Simulation summary

[ωB97X-D3(BJ)] transition state for conversion of Hf(CH3O)4 and CH3CH2OH into Hf(CH3CH2O)(CH3O)3 and CH3OH by homogeneous vapor-phase protonolysis, reaction path with 2S+1 = 1: length of the developing hydrogen–oxygen bond = 1.23 Å, Mayer bond order (MBO) of the H–O bond being formed = 0.44